First-principles data

| formula | theory | remark | result |
|---|---|---|---|
| diffusion of Si along the Σ9 (221)[11̄0] symmetric tilt grain boundary of fcc Cu | RPBE | the same calculation in r2SCAN missed its lab check | Ea along [11̄0], with any defect formation energy included 0.94 eV; Ea along [114̄], with any defect formation energy included 1.23 eV; activation energy in the easiest direction minus the bulk value -0.62 eV; effective boundary activation energy with segregation, Qgb + E_seg, minus the bulk activation energy (lowest-Q direction) -0.82 eV |
| Mo self-diffusion along the Σ5 (310)[001] symmetric tilt grain boundary in bcc Mo | r²SCAN | this method missed its lab check | Ea along [001], with any defect formation energy included 2.21 eV; Ea along [13̄0], with any defect formation energy included 3.18 eV; activation energy in the easiest direction minus the bulk value -2.21 eV |